DFT results

At the r²SCAN level, Al2PAs (P3m1) shows a mean atomic volume of 21.6 A^3/atom. At the rev-vdW-DF2 level, HfTeHBr (R3m) shows a calculated band gap Eg of 1.47 eV. At the r²SCAN level, Sr2RhAuN (P4/mmm) shows a unit-cell edge length a of 5.377 angstrom, a c lattice constant of 3.789 angstrom, a crystal density of 7.414 g/cm³ and an average nearest-neighbor distance ⟨dNN⟩ of 2.491 angstrom. According to PBEsol, ZrPtS3Te (P3m1) has a calculated band gap Eg of 0.00 eV.